Computed values

Compound & Method & Remark & Result \\
\hline
Ti3Sb contact on α-Ga2O3(11-20) & r2SCAN with HSE06 band edges & this method failed its lab check & barrier height ΦBn 0.08 eV; barrier height ΦBp 4.54 eV \\
tetragonal Mo5Si3(110)/cubic InP(110) & r2SCAN+rVV10 with HSE06 band edges & this method failed a lab check: a barrier's change between two metals on one substrate & barrier height ΦBn 0.50 eV; barrier height ΦBp 0.88 eV \\
film of cubic LuPd(100) on monoclinic Ba3As14(011) & r2SCAN+rVV10 & - & minimum atom–atom distance between film and substrate 2.63 Å; interfacial dipole shift -0.57 eV \\
orthorhombic BaAg2(011)/hexagonal BN(0001) & r2SCAN+rVV10 with HSE06 band edges & this method failed a lab check: a barrier's change between two metals on one substrate & barrier height ΦBn 0.59 eV; barrier height ΦBp 4.93 eV \\
film of cubic PtSn2(110) on tetragonal SnO2(100) & r2SCAN+rVV10 & - & minimum atom–atom distance between film and substrate 2.05 Å; interfacial dipole shift -1.82 eV \\
Immm K2PtS2(001) on P-1 CaGe2O5(10-1) & r2SCAN+rVV10 & - & ideal work of separation (W_sep) 0.94 J/m^2; minimum atom–atom distance between film and substrate 2.43 Å; interfacial dipole shift -1.73 eV \\
film of β-WP2(111) on antifluorite Ir2P(111) & r2SCAN+rVV10 & - & ideal work of separation (W_sep) 3.10 J/m^2; minimum atom–atom distance between film and substrate 2.20 Å; work function of WP2 minus that of Ir2P -0.40 eV \\
film of bcc Mo(110) on orthorhombic Fe3Al2Si4(001) & r2SCAN+rVV10 & - & ideal work of separation (W_sep) 4.52 J/m^2; minimum atom–atom distance between film and substrate 2.40 Å; work function of Mo minus that of Fe3Al2Si4 0.18 eV \\